Simulation summary

The (100) surface plane of Sr2Pd2Bi3 in C2/m, #12 (film thickness 10.6 Å) was studied in v2-sregTM, where its work function φ equals 3.20 eV. Within r2SCAN meta-GGA, the (110) surface plane of CaLaCuGa in F-43m, #216 (film thickness 12.8 Å) is found to have a work function φ of 3.07 eV. Within r²SCAN+SOC, the (11-20) surface plane of Zr3TaC2N2 in R-3m, #166 (film thickness 8.0 Å) is found to have a work function φ of 2.92 eV. A (110) surface slab of VNi5 (film thickness ~9 Å, {311}-oriented with respect to the parent cubic axes) was studied in HSE06 hybrid DFT, where its work function φ equals 4.69 eV. Within HSE06 hybrid DFT, the (110) surface plane of Y5ScAl4 in P4/mmm, #123 (film thickness 7.5 Å) is found to have a work function φ of 3.48 eV. The (100) surface plane of Y5InTe4 in I4/m, #87 (film thickness 9.6 Å) was studied in r2SCAN meta-GGA, where its work function φ equals 3.05 eV. The (100) surface plane of Ta2WTiC4 in I-4m2, #119 (film thickness 11.0 Å) was studied in rMS-RPBEl, where its work function φ equals 3.45 eV. Within r²SCAN+rVV10, the (110) surface of RhNiCuZn in F-43m (6.1 Å film) is found to have a work function φ of 4.91 eV. Within HSE06 hybrid DFT, the (010) surface plane of Pt6Cu5Al in Cmmm, #65 (film thickness 11.7 Å) is found to have a work function φ of 5.02 eV. Within HSE06 hybrid DFT, the (010) surface plane of FeCo6Ga5 in Cmmm, #65 (film thickness 18.1 Å) (remark: doubtful: the cells may be in different spin or electronic states, so their differences needn't come from the stated change) is found to have a work function φ of 4.35 eV. A (100) surface slab of Au4Cu5Zn (thickness ≈ 13 Å, indices referred to the ordered cell) was studied in r2SCAN meta-GGA, where its work function φ equals 4.67 eV. Within r2SCAN meta-GGA, the (100) surface plane of Zr4Cu3 in I4/mmm, #139 (film thickness 8.0 Å) is found to have a work function φ of 3.41 eV. The (11-20) surface plane of NiAgCu2 in R3m, #160 (film thickness 3.9 Å) was studied in r2SCAN meta-GGA, where its work function φ equals 4.35 eV. Within HSE06 hybrid DFT, the (110) surface plane of Co3CuAl4 in P2/m, #10 (film thickness 9.2 Å) is found to have a work function φ of 4.57 eV. The (110) surface plane of FePd4 in I4/m, #87 (film thickness 8.6 Å) was studied in DFT (PBEsol), where its work function φ equals 4.77 eV. Within DFT (PBEsol), the (010) surface plane of Y3RhNi in P21/m, #11 (film thickness 11.8 Å) is found to have a work function φ of 3.15 eV.